| Formula | Space group | System | Method | Remark | Result |
|---|---|---|---|---|---|
| unmodified ruthenium (0001) | - | ordered monolayer of the alcohol C4H10O (R-OH → RO* + ½ H2, R = butyl), 3.97 molecules per nm², 1 per cell | BEEF-vdW on rev-vdW-DF2 geometries | not checked against measurements | reaction energy per molecule (from the uncoated surface and the gas, negative if favourable) -0.73 eV; work function of the uncoated surface 5.23 eV |
| NiAl intermetallic | Pm-3m | Ag(Ni) defect | PBEsol + defect scattering theory | not checked against measurements; may not be converged with the cell's size | residual resistivity in the dilute limit 0.639 μΩ cm per at.% |
| a-InGaZnO4 (cooling rate 270 K/ps) | - | Ga atom (neighbours O at 1.82, 1.86 and 1.91 Å; H at 1.57 Å; nearest metal Ga at 3.12 Å; 1.57 Å from the defect) at an O vacancy holding one H (charge +1; as H on metal; the missing O was bonded to 1 In, 1 Ga and 2 Zn; nearest metals Ga at 1.9 Å, Zn at 2.4 Å, Zn at 2.5 Å, In at 2.8 Å and Ga at 3.3 Å) | r2SCAN | such values missed their lab check; a learned potential made the glass | quadrupole coupling C_Q of ⁷¹Ga 22.6 MHz; field-gradient asymmetry η 0.81 |
| initially bare Cu(100), after adsorbing 7.9 Br per nm² | - | removal of one surface atom as CuBr2(g), 1.01 nm² cell | r2SCAN+rVV10 | not checked against measurements; an upper bound | removal energy (at the easiest site found, with any ligands taken from the surface) 4.24 eV |
| the reaction Ir(CH2CHCHCH2)* + O* → Ir(CH2CHCCH2)* + OH* on Ir(211) | - | - | r2SCAN+rVV10//rev-vdW-DF2 | the same calculation in rev-vdW-DF2 missed its lab check | activation barrier from the separately adsorbed reactants 2.00 eV |
| loss of one H atom from adsorbed CH3CHCH2 to the Co/Si-terminated CoSi(100) surface, leaving CH2CHCH2* and H* | - | - | RPBE//rev-vdW-DF2 | - | activation barrier from the adsorbed reactant 0.76 eV; energy of the transition state relative to the gas-phase reactant 0.27 eV |
| clean Si(001)-2×1 with −3.0% in-plane biaxial strain | - | reaction SiH2Cl2(g) → SiHCl2* + H* (dissociative adsorption) at the two atoms of one dimer (bare Si and bare Si), 2.22 nm² cell | r2SCAN+rVV10 | - | Si-Si distance at the transition state (a bond that the reaction forms) 2.79 Å; H-Si distance at the transition state (a bond that the reaction forms) 1.65 Å; Si-H distance at the transition state (a bond that the reaction breaks) 1.64 Å; lower bound on the transition state's imaginary frequency 77 cm-1 |
| zinc-blende BN | - | F(N) defect, charge +1, 1 unpaired electron, no free-carrier scattering, 1e20 defects/cm³ | r2SCAN + T-matrix and Boltzmann transport | this method missed its lab check on dopants that give free carriers; the defect's scattering is probably a little low; leaves out scattering by the defect's spin or reorientation; rough, as an atom is too loosely held to be harmonic | lattice thermal conductivity at 300 K (with only the defect's force-constant change) 315 W/(m K) |
| C | Fd-3m | interstitial N | r2SCAN with HSE06 band edges | a lower state may be missing | highest stable charge 1 e; lowest stable charge -1 e |
| third transition state in the aqueous cleavage of the Si-Si bond of SiH2(OH)-Si(OH)3 (a cluster model of silicon) by OH⁻ | - | 3 further explicit waters, etchant at 1 mol/L, associative path; at this point: H transfer | B3LYP-D4/C-PCM | - | Si-Si distance (bond to the leaving group) 3.855 Å; magnitude of the imaginary frequency 792 cm-1 |
| AlMe2(OiPr) adsorbed on bare monoclinic HfO2(-111) | - | coverage 0.76 per nm², intact | r2SCAN+rVV10 | not checked against measurements; counts from the monomer, though the vapour can be largely dimers | adsorption energy (negative if bound) -3.51 eV |
| low quartz (SiO2) | - | B(Si)-Sn(Si) associate, charge 0, spin 1/2, about C1 symmetry, nucleus: Sn with 4 O at 1.90 to 1.97 Å, part of the defect, 1.97 Å from the atom with the most spin | PBEsol on HSE06 geometries | - | net spin on the atom (in its Voronoi cell) 0.000 electrons |
| cubic Y2O3 | Ia-3 | N(O) defect, charge +3, spin 1, about C1 symmetry, nucleus: Y with 5 O at 2.15 to 2.30 Å and 1 N at 2.72 Å, 2.72 Å from the atom with the most spin | DD-PBE0 on HSE06 geometries | this charge is never the stable one | net spin on the atom (in its Voronoi cell) 0.010 electrons |
| amorphous phase of In-Ga-Zn-O with 1:4:1 cation stoichiometry | - | O atom (neighbours Ga at 1.89 Å (which has 4 O), Ga at 1.93 Å (4 O), Ga at 1.93 Å (4 O)), defect-free, quenched sample 1 | r2SCAN ΔSCF | not checked against measurements; a learned potential made the glass | core-level O 1s binding-energy shift (relative to its element's mean in the defect-free film) 0.98 eV |
| Ti-doped polar orthorhombic Hf0.5Zr0.5O2 (Pca2₁) with Ti on 18.8% of cation sites | - | stress-free, one quasi-random Hf13Zr13Ti6O64 cell, single domain, axis 1 the long one and 3 along the polarization as counted from fluorite | r2SCAN+rVV10 | not checked against measurements | elastic constant C11 220 GPa; elastic constant C22 358 GPa; elastic constant C33 347 GPa; elastic constant C23 94 GPa; elastic constant C13 28 GPa; elastic constant C12 65 GPa |
| a single Rh adatom at a B step (with a triangular microfacet), with Mg in every second site of its edge, of Rh(111) | - | - | transition-state theory on PBEsol | the same calculation in r2SCAN+rVV10 missed its lab check on barriers; the adatom is metastable, as it's lower once it enters or rearranges the surface; the added element's arrangement is assumed | rate per path of hopping on the terrace (25 °C) 1.2e+08 s⁻¹; rate per path of hopping on the terrace (100 °C) 8.4e+08 s⁻¹; rate per path of hopping on the terrace (250 °C) 7.9e+09 s⁻¹; rate per path of hopping on the terrace (400 °C) 2.8e+10 s⁻¹ |
| β-Si3N4(0001) surface terminated with 6.0 NH2 and 6.0 NH per nm² | - | gain peak (mostly the twist of NH2 bonded to two Si; the higher in wavenumber of 2 such) in the infrared difference spectrum (after less before, reacting groups only, field normal to the surface, 20 cm-1 line width) of the step N-MoF5* + N2H4 → N-MoF4(NHNH2)* + HF (earlier: MoF6 binds at N-H and loses F as HF; one surface proton had also moved), 1.5 nm² cell | r2SCAN+rVV10 | such values missed their lab check in r2SCAN+rVV10; the product may have lower forms | harmonic wavenumber 1128 cm-1 |
| one H substituting for O in amorphous In-Ga-Zn oxide (In:Ga:Zn = 1:1:4) | - | mean over 3 sites with 4 Zn around the site | HSE06 | a learned potential made the glass; not checked against measurements; the RPA puts such levels lower in energy; some of its traps are shallow in r2SCAN, and may ionise in a larger cell | transition level below conduction band (+1/-1) -0.91 eV; transition level below conduction band (+1/-1, after any downhill hop at each charge) -0.91 eV |
| one H substituting for O in amorphous In-Ga-Zn oxide (In:Ga:Zn = 4:1:1) | - | Fermi level at the conduction band minimum, against ½O2 and ½H2 | HSE06 (relaxed in HSE06) | a learned potential made the glass; not checked against measurements | standard deviation over sites of the formation energy (charge +1) 0.35 eV |
| hydroxylated α-Al2O3(0001) surface with 15.3 bridging OH groups per nm² | - | band of the O-H stretch of OH bonded to two Al and Hf (one mode per cell) at the reacting site after the step O-H* + Hf(OMe)4 → O-Hf(OMe)3* + MeOH, 1.4 nm² cell | PBEsol | the product may have lower forms | mean length of the stretching bonds 0.980 Å |
| near-interface C dangling bond with three Si back-bonds at SiO2 on both polar faces of 4H-SiC, in model 4 | - | 0.8 Å into the 4H-SiC from interface 2, the C face, (000-1), of 4H-SiC against SiO2, total charge 0, reaction: C• + H2 → C-H + H | HSE06 | one path at one site in one model; the products have a lower arrangement; this method missed its lab check | reverse barrier 0.21 eV; reaction energy (final less initial state) -0.10 eV |
| the gas-phase dissociation RhCp(PH3)⁺ → Rh(PH3)⁺ + Cp | - | - | ωB97M-V//ωB97X-D3(BJ) | not checked against measurements | dissociation energy at 0 K 3.49 eV |
| wurtzite GaN | P6_3mc | H(i) defect, with the pure elements as reservoirs | rev-vdW-DF2 with HSE06 band edges | not checked against measurements | formation energy with Fermi level in mid gap 1.11 eV; most stable charge with Fermi level in mid gap 1 e |
| Ti substituting for Ni at the (101) twin boundary in MnP-type NiSi | - | one solute atom per 1.01 nm² | r2SCAN | not checked against measurements; the fracture surfaces are metastable | Rice-Wang change in the work of separation per solute atom (negative if embrittling) (solute left where the cleavage finds it) -0.78 eV; change in the work of separation per area (solute left where the cleavage finds it) -0.12 J/m²; free-surface segregation energy from a substitutional site in bulk NiSi (negative if bound) (solute left where the cleavage finds it) -2.15 eV |